Calculated properties

Calculations on monoclinic Bi₃AsS₆ (space group P2₁/m, #11) with r2SCAN+rVV10 yield a V/N of 26 Å³/atom. With DFT (r2SCAN), we obtain for Mg4Zr (space group I4/mmm) a V/N of 22 Å³/atom. Calculations on rhombohedral InSbTe₃ (space group R3m, #160) with HSE06+D3 yield a V/N of 30 Å³/atom. With r2SCAN+U, we obtain for tetragonal Na₂CaV₄O₁₂ (space group P4/nbm, #125) a V/N of 14 Å³/atom. With HSEsol, we obtain for monoclinic Rb₈Li₈Mg₇RuO₁₆ (space group Cm, #8) a V/N of 14 Å³/atom. Calculations on cubic NaBaAlH₆ (space group F4̄3m, #216) with DFT (r2SCAN) yield a V/N of 13 Å³/atom. With DFT (r2SCAN), we obtain for orthorhombic CaZn (space group Cmcm, #63) a V/N of 26 Å³/atom. With DFT (r2SCAN), we obtain for PtCu (space group P4/mmm) a V/N of 13 Å³/atom.